[DFT (LDA)] a (110) superlattice of perovskite SrZrO3 and BaZrO3, 1 and 1 cation planes in turn, stress-free (remark: not checked against measurements): E − 0.5 E(perovskite SrZrO3) − 0.5 E(perovskite BaZrO3) = 56.6 meV per formula unit